Calculated properties

orthorhombic Co5Ga6 in Immm, (001) facet, 6.0 Å slab / DFT (PBEsol) / work function Φ 4.81 eV
triclinic SbAlTe3 in P-1, (001) facet, 21.5 Å slab / DFT (PBEsol) / work function Φ 4.13 eV